Calculated properties

Task: estimate the r2SCAN result for Zn-doped tetragonal (P42/nmc) Hf0.5Zr0.5O2 with Zn on 6.25% of cation sites and compensating vacancies on 3.12% of O sites (fully relaxed, single Hf15Zr15Zn2O62 SQS) (remark: not checked against measurements).
Answer: pseudocubic short-axis length 5.076 angstrom, median of the three pseudocubic lattice parameters 5.083 angstrom and long-axis lattice parameter of the pseudocubic cell 5.180 angstrom

Task: estimate the HSE06-D3(BJ)//r2SCAN+rVV10 result for the etch step *In + *OH + HBr(g) → *In-Br + H2O(g) (HBr turning OH into H2O, with its Br going to In; once the site has reacted with 1 HBr) on adsorbate-free amorphous InGaZnO4 (lateral cell area of 1.16 nm²) (remark: not checked against measurements; one patch of a glass that a learned potential made; the reference surface relaxed to a lower form).
Answer: ΔE‡ relative to the adsorbed state 0.42 eV and transition state energy with respect to the separated reactants -0.27 eV

Task: estimate the HISS result for Hf on Ga's site with added H near the interface of amorphous HfO2 on amorphous InGaZnO4 (2.9 Å into the amorphous InGaZnO4 from interface 1) (remark: one site in one model; not checked against measurements).
Answer: passivation energy with respect to molecular H2 for EF at midgap of amorphous InGaZnO4 (exothermic < 0) -1.97 eV

Q: What does r2SCAN+rVV10 give for a Se vacancy with added H near the interface of amorphous HfO2 on monolayer WSe2 (1.6 Å from interface 1 in monolayer WSe2) (remark: one site in one model; the same calculation in HSE06 missed its lab check)?
A: The Fermi level at the 0/-1 charge-state crossover, relative to the monolayer WSe2 VBM is 0.88 eV.

Q: What does PBEsol + SOC + Landauer transport give for C at the Σ3 (111)[1-10] symmetric tilt grain boundary in bcc W (interstitial, 2.87 solute atoms per nm²) (remark: the same calculation in r2SCAN missed its lab check on pure metals' clean boundaries; the functionals differ widely on the added resistance; may not be converged)?
A: The segregation-induced change in GB specific resistance is -0.010 fΩ m², the areal resistance is 1.43 fΩ m², the average electron reflection coefficient is 53.1 % and the conductance per area from the Landauer formula is 0.3714 ×10¹⁵ S/m².

Q: What does r2SCAN+rVV10 give for wurtzite ZnO alloyed with Ca at 41.7% of the cation sites (fully relaxed, single Zn28Ca20O48 SQS) (remark: not checked against measurements)?
A: The longitudinal bulk acoustic wave velocity along the c axis, open circuit is 5.76 km/s.

Q: What does harmonic transition-state theory on optB88-vdW//rev-vdW-DF2 give for the reaction CH3C(C)O* → CH2C(C)O* + H* on Mo(321) (remark: the same calculation in rev-vdW-DF2 missed its lab check on barriers)?
A: The base-10 logarithm of the forward reaction rate constant in s⁻¹ at 200 °C is 7.0, the base-10 logarithm of the forward reaction rate constant in s⁻¹ at 300 °C is 8.0, the base-10 logarithm of the forward reaction rate constant in s⁻¹ at 400 °C is 8.7 and the log10 of the reverse reaction rate per site in s⁻¹ at unit coverages and 300 °C is 6.2.

Q: What does transition-state theory on rev-vdW-DF2//r2SCAN+rVV10 give for the reaction TiBr4 → TiBr3* + Br* on bare Cu(111) (0.88 nm² cell, gas at 10 Pa) (remark: this method missed its lab check on sticking probabilities; a lower path may exist; a structure isn't fully relaxed)?
A: The activation energy of the reaction from the adsorbed state, from the local Arrhenius slope at 250 °C is 0.13 eV, the log10 of the first-order rate constant for reaction of the adsorbed species, in s⁻¹, at 250 °C is 11.3, the lg(k_rev/s⁻¹), T = 250 °C is 10.4 and the log10 of the site-normalized forward reaction rate in s⁻¹ at 250 °C, treating the reaction as irreversible is 4.1.

Q: What does ωB97M-V without VV10//ωB97X-D3(BJ) give for gaseous MnBr (name: manganese monobromide) (remark: not checked against measurements)?
A: The mean electronic polarisability at zero frequency is 10.3 Å³.

Task: estimate the PBEsol result for surface V_Si on TiSi(100) (FeB prototype, Si termination) (ideal bulk truncation, energetically most favorable termination) (remark: the same calculation in r2SCAN missed its lab check on pure metals' adatoms; its lowest form is 2 × Si vacancy plus Si adatom; may not be converged with the cell's size; uses lower magnetic states in which it wasn't relaxed; this ideal face wouldn't be stable in equilibrium).
Answer: activation energy for migration along [010] 1.31 eV and diffusion barrier along [010] measured from the lowest-energy metastable state on the pathway 1.24 eV

Task: estimate the ωB97M-V//r2SCAN+rVV10 result for the reaction [C7H17NO2Si]H* + Ru(EtCp)2 → [C7H17NO2Si]Ru(EtCp)* + EtCpH (Ru(EtCp)2 = bis(ethylcyclopentadienyl)ruthenium) at a full inhibitor layer of (3-aminopropyl)triethoxysilane (bound by APTES + H* → SiC7H18NO2* + C2H6O; 1.4 per nm²), less one molecule per cell, on amorphous SiO2 surface with an OH density of 4.1 nm⁻² (lateral cell area: 1.45 nm²) (remark: not checked against measurements; one patch of a glass that a learned potential made; other bonds change too; the separated products may be too high; the slab has a lower form).
Answer: net reaction energy with reactants and products at infinite separation 2.66 eV

Task: estimate the scalar-relativistic r2SCAN result for a pair of neutral Zn and Ru atoms in vacuum (state: lowest found, energy reference: free atoms) (remark: not checked against measurements).
Answer: E_int at R = 1.3 Å 34.25 eV, E_int at R = 1.4 Å 22.18 eV, E_int at R = 1.5 Å 13.82 eV, E_int at R = 1.6 Å 8.397 eV, E_int at R = 1.8 Å 2.664 eV and E_int at R = 2 Å 0.418 eV

Q: What does optB88-vdW//rev-vdW-DF2 give for the transfer of one C2H5 group from adsorbed Al(Me-amd)(C2H5)2 to the Al/Ni-terminated NiAl(110) surface to leave adsorbed Al(Me-amd)(C2H5) (Me-amd: N,N'-dimethylacetamidinate) (remark: this method puts whole depositions too far uphill)?
A: The reaction energy at infinite separation of the adsorbed species is 0.01 eV.

Task: estimate the LAK on r2SCAN geometries result for an In atom (neighbours O at 2.08, 2.15, 2.18, 2.20, 2.26 and 2.31 Å; nearest metal Zn at 3.03 Å; 4.94 Å from the defect) at an O vacancy (charge +1; the missing O was bonded to 4 In; nearest metals In at 2.0 Å, In at 2.3 Å, In at 2.4 Å, In at 2.8 Å and Zn at 3.7 Å) in amorphous In-Zn-O with In:Zn = 2:1 (remark: a learned potential made the glass; the structure isn't a minimum in HSE06; it may ionize in a larger cell; this form is never the stable one in HSE06).
Answer: site-projected s spin magnetisation (PAW sphere) 0.002 electrons, p-orbital spin population in the atom's PAW sphere 0.000 electrons and local d spin magnetization in the PAW sphere 0.000 electrons

Task: estimate the RPBE//rev-vdW-DF2 result for the reaction SiH2F2* → SiH2F* + F* on Si-terminated MnP-type RhSi(011) (axes b < a < c) (remark: further bonds break past the saddle).
Answer: activation energy from the adsorbed reactant 0.41 eV and ETS − E(gas-phase reactant) 0.47 eV

Task: estimate the rev-vdW-DF2 result for gaseous Al(tmeda)H3 (from the crystal with space group P21/c, 4 formula units per primitive cell).
Answer: electric dipole moment 5.24 D and harmonic wavenumber of the lowest-frequency vibrational mode 42 1/cm

Q: What does ωB97M-V//ωB97X-D3(BJ) give for the gas-phase dissociation CoCp(NH3)⁺ → CoCp⁺ + NH3 (remark: not checked against measurements)?
A: The D(0 K) is 2.25 eV.

Task: estimate the r2SCAN-D4/SMD//B3LYP-D4 result for the aqueous cleavage of the Sn-O bond of Sn(OH)3-OIn(OH)2(H2O) (a cluster model of an oxide of In, Ga, Zn or Sn, such as IGZO or ITO) by HF2⁻ (3 additional explicit waters, etchant concentration 1 mol/L, via initial coordination of the entering group to the metal) (remark: this method missed its lab check; includes the metal's uptake of water; the metal may hold too few waters; forms with a further bridge, which can be much lower, were left out).
Answer: G(reactant complex) − G(separated reactants) at 25 °C -86.7 kJ mol⁻¹, Gibbs free energy difference ΔG at 25 °C of transition state 1 (Sn-F formation accompanied by H transfer) with respect to the sum of the isolated reactants -73.0 kJ mol⁻¹, ΔG of the first intermediate (bond unbroken, new non-aqua ligand on the metal) vs. separated reactants at 25 °C -126.6 kJ mol⁻¹, ΔG‡(TS2) with respect to the separated reactants for Sn–F bond formation at 25 °C -78.3 kJ mol⁻¹, ΔG of the second intermediate vs. separated reactants (bond intact, new ligand other than H2O on the metal, 25 °C) -143.9 kJ mol⁻¹ and Gibbs free energy change from the isolated reactants to transition state 3 (tin–oxygen bond scission) at 25 °C -88.7 kJ mol⁻¹

Task: estimate the transition-state theory on r2SCAN+rVV10 result for the reaction [C2F3O2]* + Ru(tmm)(CO)3 → [C2F3O2]Ru(tmm)(CO)2* + CO (Ru(tmm)(CO)3 = tricarbonyl(trimethylenemethane)ruthenium) at a full inhibitor layer of CF3COOH (bound by CF3COOH + NH2* → C2O2F3* + NH3; 3.4 per nm²) on amorphous Si3N4 with 4.3 NH2 and 4.3 NH per nm² (1.16 nm² cell, gas at 10 Pa) (remark: not checked against measurements; an unconfirmed saddle; its edge-sharing tetrahedra may be unusually reactive; one patch of a glass that a learned potential made; the slab has a lower form; with estimated vibrations).
Answer: activation energy of the reaction from the adsorbed state, from the local Arrhenius slope at 250 °C 1.79 eV, log10 A (s⁻¹), reaction from the adsorbed state, 250 °C 13.5, log10 of the first-order rate constant for reaction of the adsorbed species, in s⁻¹, at 250 °C -3.8, lg(k_rev/s⁻¹), T = 250 °C 10.6 and base-10 logarithm of the reactive sticking coefficient, 250 °C -16.6

Q: What does r2SCAN on PBEsol geometries give for randomly placed Cl atoms on N sites in ZrN in Fm-3m (12.0 per 100 lattice sites, or 24% of the N sites)?
A: The Fermi-level DOS per atom is 0.37 states/(eV atom).

Task: estimate the PBEsol on HSE06 geometries result for the complex formed by a P substitutional on Ge and a Si monovacancy (P_Ge–V_Si) in zinc-blende Si0.5Ge0.5 (an ordered alloy, charge -1, spin 1, about C3v symmetry, nucleus: Ge with 3 Si at 2.41 to 2.43 Å, with the most spin, mean of 3 alike) (remark: the ground state is unsure).
Answer: integrated spin magnetization in the atom's Voronoi volume 0.231 electrons

Task: estimate the r2SCAN+rVV10 result for ClF3/TiN(111) (Ti-terminated, clean) (coverage 1.08 per nm², reacted: split into Cl (on Ti) and 3 × F (on Ti), 3 Cl-F bonds opened) (remark: may include a change of the slab's magnetic state; the slab's magnetism is unchecked; the slab's magnetism is probably much exaggerated).
Answer: nonlocal dispersion component of E_ads -0.34 eV

Task: estimate the transition-state theory on r2SCAN-D4//PBE0-D3(BJ) result for the gas-phase reaction Zr(MeCp)(OiPr)3 → Zr(MeCp)(OH)(OiPr)2 + propene (remark: not checked against measurements).
Answer: log10 of the first-order rate coefficient at the high-pressure limit, in s⁻¹, at 200 °C -13.2, log10 of the first-order rate coefficient at the high-pressure limit, in s⁻¹, at 300 °C -8.5 and log10 of the first-order rate coefficient at the high-pressure limit, in s⁻¹, at 400 °C -5.2

Task: estimate the HSE06-D3//r2SCAN+rVV10 result for GaMe3 adsorbed on bare InP(110) (coverage 0.68 per nm², reacted: split into GaC2H6 (on P) and CH3 (on In), 1 Ga-C bond opened) (remark: the same calculation in r2SCAN+rVV10 missed its lab check; other products may be lower).
Answer: E_ads for reactive adsorption from the gas phase (negative if exothermic) -1.57 eV